{"compound": "ZrSnS2Se2", "space_group": "P3m1", "system": "+1% uniaxial strain along [1-100]", "method": "PBE+D3(BJ)", "mean transverse strain [%]": -0.231}
{"compound": "BaFe2S4", "space_group": "I4/m", "system": "-0.5% uniaxial strain along [001]", "method": "GGA-PBE", "volume [Å³/atom]": 20.9}
{"compound": "4H-silicon carbide", "space_group": "P6_3mc", "system": "-2.4% (0001) biaxial strain", "method": "LDA (VWN)", "electron effective mass [m_e]": 0.35, "measured": "unstrained SiC (4H, P63mc): electron mass 0.36 m_e (300 K)"}
{"compound": "In3GaSe3S", "space_group": "P3m1", "method": "SevenNet-l3i5+D3(BJ) (machine-learned potential)", "elastic constant C44 [GPa]": 6.47}